Calculated properties

compound; case; functional; remark; electron energy at the peak of the ionisation cross section [eV]
gaseous NFCl; name: chlorofluoronitrogen; binary-encounter-Bethe (BEB) theory on G0W0 levels//ωB97X-D3(BJ); not checked against measurements; 91
gaseous GeH3(tBu); name: (tert-butyl)germane; binary-encounter-Bethe (BEB) theory on G0W0 levels//ωB97X-D3(BJ); not checked against measurements; 68
gaseous PO2Cl; name: chlorodioxophosphorus; binary-encounter-Bethe (BEB) theory on G0W0 levels//ωB97X-D3(BJ); not checked against measurements; 86
gaseous InH2Br; name: bromodihydridoindium; binary-encounter-Bethe (BEB) theory on G0W0 levels//ωB97X-D3(BJ); not checked against measurements; 64
gaseous InCpCl2; name: dichloro(cyclopentadienyl)indium; binary-encounter-Bethe (BEB) theory on G0W0 levels//ωB97X-D3(BJ); not checked against measurements; 72
gaseous Se(SMe)2; name: bis(methanethiolato)selenium; binary-encounter-Bethe (BEB) theory on G0W0 levels//ωB97X-D3(BJ); not checked against measurements; 62
gaseous InBr3(C2H4); name: tribromo(ethylene)indium; binary-encounter-Bethe (BEB) theory on G0W0 levels//ωB97X-D3(BJ); not checked against measurements; 66
gaseous P(NEt2)2(OH); name: bis(diethylamino)(hydroxy)phosphine; binary-encounter-Bethe (BEB) theory on Hartree-Fock orbitals with an ωB97M-V threshold; not checked against measurements; 77
gaseous SiH2(OH); name: dihydrido(hydroxo)silicon; binary-encounter-Bethe (BEB) theory on G0W0 levels//ωB97X-D3(BJ); not checked against measurements; 71
gaseous SeHPh; name: hydrido(phenyl)selenium; binary-encounter-Bethe (BEB) theory on G0W0 levels//ωB97X-D3(BJ); not checked against measurements; 68
gaseous AlI; name: aluminium monoiodide; binary-encounter-Bethe (BEB) theory on G0W0 levels//ωB97X-D3(BJ); not checked against measurements; 47
gaseous Se(NMe2)2; name: bis(dimethylamido)selenium; binary-encounter-Bethe (BEB) theory on G0W0 levels//ωB97X-D3(BJ); not checked against measurements; 70
gaseous SiCl(NH2)3; name: triaminochlorosilane; binary-encounter-Bethe (BEB) theory on G0W0 levels//ωB97X-D3(BJ); not checked against measurements; 73
gaseous Si(SH)2; name: bis(sulfanyl)silicon; binary-encounter-Bethe (BEB) theory on G0W0 levels//ωB97X-D3(BJ); not checked against measurements; 57
gaseous SnCl3(O2CH); name: trichloro(formato)tin; binary-encounter-Bethe (BEB) theory on G0W0 levels//ωB97X-D3(BJ); not checked against measurements; 76
gaseous TeCl(NMe2); name: chloro(dimethylamido)tellurium; binary-encounter-Bethe (BEB) theory on G0W0 levels//ωB97X-D3(BJ); not checked against measurements; 66
gaseous As(CF3)3; name: tris(trifluoromethyl)arsine; binary-encounter-Bethe (BEB) theory on G0W0 levels//ωB97X-D3(BJ); not checked against measurements; 112
gaseous CClBrI2; name: bromochlorodiiodomethane; binary-encounter-Bethe (BEB) theory on G0W0 levels//ωB97X-D3(BJ); not checked against measurements; 59
gaseous AlCl(NMe3); name: chloro(trimethylamine)aluminium; binary-encounter-Bethe (BEB) theory on G0W0 levels//ωB97X-D3(BJ); not checked against measurements; 66
gaseous BMe3(NH3); name: amminetrimethylboron; binary-encounter-Bethe (BEB) theory on G0W0 levels//ωB97X-D3(BJ); not checked against measurements; 70
gaseous BF2(OH); name: difluoro(hydroxy)borane; binary-encounter-Bethe (BEB) theory on G0W0 levels//ωB97X-D3(BJ); not checked against measurements; 110
gaseous AlCpH2; name: (cyclopentadienyl)dihydridoaluminium; binary-encounter-Bethe (BEB) theory on G0W0 levels//ωB97X-D3(BJ); not checked against measurements; 67
gaseous SOBr; name: bromooxosulfur; binary-encounter-Bethe (BEB) theory on G0W0 levels//ωB97X-D3(BJ); not checked against measurements; 72
gaseous AlH2Et; name: ethyldihydridoaluminium; binary-encounter-Bethe (BEB) theory on G0W0 levels//ωB97X-D3(BJ); not checked against measurements; 64
gaseous ZnCl(NMe2); name: chloro(dimethylamido)zinc; binary-encounter-Bethe (BEB) theory on G0W0 levels//ωB97X-D3(BJ); not checked against measurements; 78
gaseous ZnCl(NSi2H6); name: chloro(disilylamido)zinc; binary-encounter-Bethe (BEB) theory on G0W0 levels//ωB97X-D3(BJ); not checked against measurements; 72
gaseous SnH2I2; name: dihydridodiiodotin; binary-encounter-Bethe (BEB) theory on G0W0 levels//ωB97X-D3(BJ); not checked against measurements; 52
gaseous TeHEt; name: ethylhydridotellurium; binary-encounter-Bethe (BEB) theory on G0W0 levels//ωB97X-D3(BJ); not checked against measurements; 60
gaseous C2HCl3; name: trichloroethylene; binary-encounter-Bethe (BEB) theory on G0W0 levels//ωB97X-D3(BJ); not checked against measurements; 71
gaseous ZnEt(SH); name: ethyl(sulfanyl)zinc; binary-encounter-Bethe (BEB) theory on G0W0 levels//ωB97X-D3(BJ); not checked against measurements; 72
gaseous Ge(NH2); name: amidogermanium; binary-encounter-Bethe (BEB) theory on G0W0 levels//ωB97X-D3(BJ); not checked against measurements; 58
gaseous SnF3(OH); name: trifluoro(hydroxo)tin; binary-encounter-Bethe (BEB) theory on G0W0 levels//ωB97X-D3(BJ); not checked against measurements; 105